threefold O beside Nb and Si in HfO2 at Δμ(O) = −3 eV
functional: VASP (PBEsol, Makov-Payne)
remark: Fermi level 2 eV below the conduction edge
formation energy: 1.62 eV